{"compound": "reaction Ru(Me-amd)2(CO)2* → Ru(Me-amd)(CO)2* + Me-amd* on Ru(0001) precovered with 1.9 Me-amd per nm²", "system": "1.59 nm² cell, Me-amd: N,N'-dimethylacetamidinate", "method": "harmonic transition-state theory on RPBE//rev-vdW-DF2", "remark": "may be too fast, as any rise to the separated fragments isn't counted", "log10 of the reaction probability per collision from the gas (300 °C, if the layer doesn't block it)": -32.9}